Calculated properties

DFT (PBEsol) predicts that hexagonal La2Ni2GeSi (P-6m2) has a lowest optical phonon at the zone centre (negative if imaginary) of 75.99 cm⁻¹.
PET-OMat-S (machine-learned potential) predicts that RhAu4 (I4/m) has a lowest optical phonon at the zone centre (negative if imaginary) of 74.32 cm⁻¹.
DFT (PBEsol) predicts that hexagonal ZrAuIn (P-62m) has a lowest optical phonon at the zone centre (negative if imaginary) of -31.78 cm⁻¹.
DFT (PBEsol) predicts that tetragonal Fe2Al3 (I4/mmm) has a lowest optical phonon at the zone centre (negative if imaginary) of 190.5 cm⁻¹.
MEAM (force field) gives orthorhombic Ag5Cu4 (Fmmm) a lowest optical phonon at the zone centre (negative if imaginary) of 45.04 cm⁻¹.
MACE-MPA-0 (machine-learned potential) predicts that BaSrMgPd (R3m) has a lowest optical phonon at the zone centre (negative if imaginary) of 57.42 cm⁻¹.
PET-OMat-S (machine-learned potential) predicts that TaRuRhGe (I-4m2) has a lowest optical phonon at the zone centre (negative if imaginary) of 92.84 cm⁻¹.
PET-OMat-S (machine-learned potential) predicts that cubic IrIn2 (Fm-3m) has a lowest optical phonon at the zone centre (negative if imaginary) of 128.4 cm⁻¹.
DFT (PBEsol) predicts that Sc2HfZn6 (P6/mmm) has a lowest optical phonon at the zone centre (negative if imaginary) of 94.39 cm⁻¹.
PET-MAD-S 1.6 (machine-learned potential) gives hexagonal Nb4ZnSnC2 (P-6m2) a lowest optical phonon at the zone centre (negative if imaginary) of 70.41 cm⁻¹.
MACE-MPA-0 (machine-learned potential) gives orthorhombic Au2Ag3 (Immm) a lowest optical phonon at the zone centre (negative if imaginary) of 45.52 cm⁻¹.
PET-OMat-S (machine-learned potential) predicts that Nb3WMo2 (Cm) has a lowest optical phonon at the zone centre (negative if imaginary) of 129.0 cm⁻¹.